Within r²SCAN+rVV10, InCd4AgTe2Se4 (space group No. 5) is found to have a bulk modulus of 49 GPa.

Zn2Y11SrS10 (space group No. 11) was studied in r2SCAN, where its shear modulus equals 51 GPa and its Young's modulus equals 127 GPa.

Within r2SCAN, alpha-AlF3 is found to have an elongation of the equilibrium shape of 1.02, a flatness of the equilibrium shape of 1, a share of the equilibrium shape on its main form of face of 28 %, a mean surface energy of the equilibrium shape of 1.11 J/m², a formation energy of a 5 nm particle of -3.777 eV per atom and a sphericity of the equilibrium shape of 0.96.

Within r²SCAN+rVV10, ordered PtSe1.5S0.5 (space group No. 164) is found to have a formation energy of -0.44 eV per atom.

Within RPBE, the (201) surface of Lu2MgPd2 (space group P4/mbm) is found to have an adsorption energy of CH3 by RPBE of 0.50 eV.

Within r2SCAN, GeSi2N4 (space group No. 176) is found to have a calculated band gap of 4.01 eV.

Within r²SCAN+rVV10 with the RPA's correction, a V_O (q = 0) center in α-Li2O is found to have an energy of a vacancy of the most electronegative element with the RPA's correction of 7.37 eV.

The (0001) surface plane of Ti4Au2N3 (space group No. 164) was studied in r2SCAN (remark: on (0001), next to Au), where its barrier to splitting gaseous H2O in r2SCAN equals 1.49 eV, its barrier to splitting adsorbed H2O in r2SCAN equals 1.76 eV, its transition-state energy for splitting H2O in r2SCAN equals 1.49 eV and its energy of H2O's fragments side by side in r2SCAN equals 1.13 eV.

Within r2SCAN, an isolated Cu solute atom in MoW2Ta (space group No. 12) is found to have a heat of solution of Cu of 1.73 eV, a heat of solution of Cu at saturation of 1.73 eV, a change of volume by one atom of Cu of -2.2 Å³ and an excess of the heat at saturation over that from the element of 0.00 eV.

The (211) surface plane of InTh3N (space group No. 221) was studied in r2SCAN, where its surface energy equals 1.28 J/m².

BiPb7Te8 (space group No. 225) (without spin polarization) was studied in r²SCAN+rVV10, where its density equals 8.17 g/cm³, its cohesive energy equals 3.18 eV/atom and its states at Fermi level equals 0.335 per eV per atom.

Within r²SCAN+rVV10, Ti4AlGe2AsO16 (space group No. 51) is found to have a calculated band gap of 1.63 eV.

Within r2SCAN, the (11-20) surface of MnHfO3 (space group R3c) is found to have a surface energy of 1.55 J/m².

Ta4N5 (space group No. 87) was studied in r2SCAN, where its shear modulus equals 182 GPa and its Young's modulus equals 458 GPa.

Rh3YbGe2 (space group No. 74) was studied in r2SCAN, where its formation energy equals -0.82 eV per atom.

Within r2SCAN, Zn9Au2Sr (space group No. 141) is found to have a density of 8.86 g/cm³, an energy above competing phases of 13 meV/atom, a cohesive energy of 2.12 eV/atom and a states at Fermi level of 0.31 per eV per atom.

CaPd3Se4 (space group Pm-3n) was studied in r2SCAN, where its formation energy equals -0.81 eV per atom.

Ti4K2O9 (space group No. 165) was studied in r2SCAN, where its shear modulus equals 39 GPa and its Young's modulus equals 102 GPa.

Within HSE06, ordered AlSb0.5As0.5 (space group No. 31) is found to have a calculated band gap of 1.40 eV.

Within r²SCAN+rVV10, Pt4YSm3O14 (space group No. 166) (remark: 4f moments left out) is found to have a net magnetic moment of 0.00 μB per atom.

Ta12VO33 (space group C2) was studied in r2SCAN, where its density equals 7.24 g/cm³, its energy above competing phases equals 25 meV/atom, its cohesive energy equals 7.22 eV/atom and its states at Fermi level equals 0.18 per eV per atom.

Within r²SCAN+rVV10, the (100) surface plane of Lu5Se6S2 (space group No. 212) is found to have a surface energy of 0.50 J/m².

ordered Mg0.5Zn0.5F2 (space group No. 63) was studied in HSE06, where its calculated least direct gap equals 7.20 eV.

RuNaO3 (space group No. 62) was studied in HSE06, where its calculated band gap equals 1.37 eV.

Within HSE06, W5Sr7O22 (space group No. 2) is found to have a volume of 15.9 Å³ per atom.

Pd3Au7 (space group P-6) was studied in r2SCAN, where its density equals 16.84 g/cm³, its energy above competing phases equals 27 meV/atom, its cohesive energy equals 3.70 eV/atom and its states at Fermi level equals 0.26 per eV per atom.

Within r2SCAN, CoRe3 (space group No. 59) is found to have a density of 18.91 g/cm³, an energy above competing phases of 12 meV/atom, a cohesive energy of 6.84 eV/atom and a states at Fermi level of 0.71 per eV per atom.

The (10-17) surface plane of ZrCsTe2 (space group No. 166) was studied in r²SCAN+rVV10, where its work function equals 2.38 eV.

La3PbSb4Se4S8 (space group No. 1) was studied in r²SCAN+rVV10, where its net magnetic moment equals 0.00 μB per atom.

BeK2S2 (space group No. 72) was studied in HSE06, where its calculated band gap equals 4.31 eV.

Within r2SCAN, Al4Ga2In3As9 (space group No. 44) is found to have a density of 4.76 g/cm³, an energy above competing phases of 10 meV/atom and a cohesive energy of 3.44 eV/atom.

Within r2SCAN, CaY3Al8 (space group R3m) is found to have a volume of 20.4 Å³ per atom.